compound & space group & method & theoretical whole band gap of the insulating spin [eV] \\
\hline
EuPuF$_6$ & R$\bar{3}$m & r²SCAN+U & 7.27 \\
SrTa2F11 & Ibam & DFT (r2SCAN) & 6.51 \\